DFT results

Task: estimate the optB88-vdW result for the (100) face of AgGe2Ir (space group Pmn21, #31) (7.4 Å film).
Answer: average DOS within approximately ±0.2 eV of the Fermi level 0.372 states/eV per atom

Q: What does DFT-PBEsol give for a (101) thin film of Bi2LaPd (about 8 Å thick (on the ordered crystal's own axes), with Sb for the outermost Bi)?
A: The average DOS within approximately ±0.2 eV of the Fermi level is 0.692 states/eV per atom.

Q: What does r2SCAN+rVV10 give for the (100) face of Mo4Nb (space group I4/m, #87) (3.5 Å film)?
A: The average DOS within approximately ±0.2 eV of the Fermi level is 1.005 states/eV per atom.

Task: estimate the r2SCAN+rVV10 result for an isolated sheet of GeNb4Se8 (space group C2/m, #12) (2 layers).
Answer: average DOS within approximately ±0.2 eV of the Fermi level 0.510 states/eV per atom

Task: estimate the HISS result for an isolated sheet of S4SnW (space group Pmmn, #59) (1 layer).
Answer: average DOS within approximately ±0.2 eV of the Fermi level 0.180 states/eV per atom

Q: What does DFT-PBEsol give for a (001) thin film of ordered Ba0.5Sr0.5 (about 10 Å thick, with Ca for the outermost Sr)?
A: The average DOS within approximately ±0.2 eV of the Fermi level is 1.371 states/eV per atom.

Q: What does N12 give for the (110) face of Bi4Sc5Te (space group I4/m, #87) (13.2 Å film)?
A: The average DOS within approximately ±0.2 eV of the Fermi level is 0.326 states/eV per atom.

Task: estimate the DFT (LDA) result for the (010) surface of CaIr2B2 (space group Fddd) (4.6 Å film) (remark: doubtful).
Answer: average DOS within approximately ±0.2 eV of the Fermi level 0.366 states/eV per atom

Q: What does DFT-HSE06 give for the (100) face of MnPd10 (space group C2/m, #12) (13.4 Å film)?
A: The average DOS within approximately ±0.2 eV of the Fermi level is 0.455 states/eV per atom, the DOS spin polarization near E_F is -62.19 % and the maximum spin magnetic moment on a single atom is 4.408 μB.

Q: What does DFT (LDA) give for TiMoN (space group P4/nmm)?
A: The average DOS within approximately ±0.2 eV of the Fermi level is 0.623 states/eV per atom.

Task: estimate the WC result for the (100) face of Ge6MoVW (space group Fmm2, #42) (7.0 Å film).
Answer: average DOS within approximately ±0.2 eV of the Fermi level 0.770 states/eV per atom, DOS spin polarization near E_F -3.10 % and maximum spin magnetic moment on a single atom 1.464 μB

Task: estimate the DFT (LDA) result for the (11-20) surface of WC-type ZrSe (space group P-6m2) (15.9 Å film).
Answer: average DOS within approximately ±0.2 eV of the Fermi level 0.600 states/eV per atom

Task: estimate the DFT-PBEsol result for AuCu3-type Sn3U (remark: not the ground state).
Answer: average DOS within approximately ±0.2 eV of the Fermi level 1.912 states/eV per atom and average Fermi velocity 1.888 10⁵ m/s

Task: estimate the r2SCAN+SOC result for the (10-10) surface of La2AsTe (space group R-3m) (11.4 Å film).
Answer: average DOS within approximately ±0.2 eV of the Fermi level 0.514 states/eV per atom

Task: estimate the DFT-PBEsol result for a (010) thin film of HfIn2 (about 14 Å thick).
Answer: average DOS within approximately ±0.2 eV of the Fermi level 0.422 states/eV per atom

Q: What does HISS give for the (11-20) face of Hf3O (space group P6322, #182) (8.3 Å film)?
A: The average DOS within approximately ±0.2 eV of the Fermi level is 0.627 states/eV per atom.